Simulation summary

## MnFePtNi9 (space group Amm2), +3% uniaxial strain along [100]
PET-OMat-S (machine-learned potential) results
volume: 11.6 Å³/atom